According to DFT-LDA, AsBi2PSc4 (Cmmm, orthorhombic) (P2/m ordering, 62% unlike pairs) (remark: doubtful: it includes the strain energy of another functional's geometry) has an energy relative to the P2/m order with 46% unlike pairs of 119.3 meV/atom.
According to DFT (PBEsol), Br4InNa2Tl (P2/m, monoclinic) (P2/m ordering, 62% unlike pairs) has an energy relative to the P2/m order with 46% unlike pairs of 23.60 meV/atom.
At the RPA@r2SCAN level, HfK2Se4Sn (Cmmm, orthorhombic) (P2/m ordering, 62% unlike pairs) shows an energy relative to the P2/m order with 46% unlike pairs of 276.7 meV/atom.
According to DFT (PBEsol), BaMgSr2Te4 (Cmmm, orthorhombic) (P2/m ordering, 62% unlike pairs) has an energy relative to the P2/m order with 46% unlike pairs of -39.15 meV/atom.
According to r2SCAN meta-GGA, Tl2YBiS4 (Cmmm) (P2/m order with 62% unlike pairs) (remark: doubtful: it includes the strain energy of another functional's geometry) has an energy relative to the P2/m order with 46% unlike pairs of 316.7 meV/atom.